Simulation summary

PBEsol predicts that CoAgCu₃ (I4mm) ((001) in-plane biaxial strain of +1.6%) has a density of states within about 0.2 eV of the Fermi energy of 0.726 states/eV per atom, a spin polarization near the Fermi level of -62.24 %, a maximum local spin moment of 1.534 Bohr magnetons, a ΔE vs. the undeformed cell of 2.385 meV/atom and an average in-plane normal stress (+ tensile, − compressive) of 1.724 GPa.

LDA+U gives ferric orthophosphate (FePO₄) (Cmcm) (ISPIN = 1) (remark: doubtful: it includes the strain energy of another functional's geometry) an energy relative to the ferromagnetically initialized state of 2116 meV per Fe atom.

PBE gives a freestanding sheet of ZrPtS₂Se₂ (+3% in-plane uniaxial strain perpendicular to the shortest lattice vector) an average electron effective mass of 0.43 m₀.

PBE gives InAuSb2 (P3m1) a volume per atom of 33 Å³/atom.

PW91 gives β′-AgZn (Pm3̄m) (applied [001]–[110] shear of +1.5%) a density of states within about 0.2 eV of the Fermi energy of 0.243 states/eV per atom and a ⟨v_F⟩ of 14.17 10⁵ m/s.

r2SCAN predicts that ordered Si₀.₅Sn₀.₅ (Fm3̄m) has a density of states within about 0.2 eV of the Fermi energy of 0.507 states/eV per atom, a ⟨v_F⟩ of 12.89 10⁵ m/s and a total energy with respect to the P3m1 structure of 262.2 meV/atom.

PBE0@PBE predicts that GeSiN₂O (Cc) (ε_biax = +3% in the (001) plane, all other strains zero) has a computed smallest direct gap of 5.327 eV.

PET-MAD-S 1.6 (machine-learned potential) predicts that rock-salt rubidium chloride (ε_biax = +3% in the (001) plane, all other strains zero) has a ΔE vs. the undeformed cell of 8.055 meV/atom and an average in-plane normal stress (+ tensile, − compressive) of 1.077 GPa.

LDA gives LiH (Fm-3m) (-3% biaxial strain in the (111) plane, other dimensions held) a mean clamped-ion dielectric constant of 5.027. Experiment gives unstrained LiH (Fm-3m) an electronic permittivity of 3.6 (table mostly at 300 K).

SevenNet-l3i5 (machine-learned potential) gives Ag4In (P-6m2) (+3.6% biaxial strain in the (0001) plane, other dimensions held) a ΔE vs. the undeformed cell of 20.59 meV/atom and an average in-plane normal stress (+ tensile, − compressive) of 4.146 GPa.

HSE06@PBE gives InGaAlN₃ (Cm) a computed E_g of 2.4 eV.

AM05 predicts that magnesium germanium nitride (MgGeN₂) (R3̄m) (remark: doubtful: the gap is so narrow that the bands may be inverted) has a direction-averaged hole mass m_h (harmonic mean) of 0.998 m₀.

LDA gives cubic PbTiO3 (Pm-3m) a G_H of 105.1 GPa, an E_VRH of 269.3 GPa, a single-crystal elastic constant C11 of 347.4 GPa, a single-crystal elastic constant C12 of 133.8 GPa and a single-crystal elastic constant C44 of 104.0 GPa. Measurements on it find a C11 of 234 GPa (cubic paraelectric, 783 K) and a C44 of 62 GPa (cubic paraelectric, 783 K). Measurements on PbTiO3 (P4mm) find a Young's modulus of 81 GPa (298 K).

PBEsol predicts that a freestanding sheet of germanium(II) selenide (GeSe) has a conduction band minimum below the vacuum level of 3.4 eV.

LDA predicts that B₆PSb₅ (P3m1) has a formation energy of 0.3 eV/atom.

HSE06 gives a freestanding sheet of HfTiS₂Se₂ (uniaxial Δa/a_0 = +1%, with a the shortest lattice vector) a computed smallest direct gap of 0.944 eV.